RPBE predicts that grain boundary diffusion of C along the Σ5 (310)[001] symmetric tilt grain boundary in fcc Au (remark: the same calculation in r2SCAN missed its lab check) has a segregation energy referenced to the solute's lowest-energy site in bulk Au (negative values favor segregation) of -0.77 eV.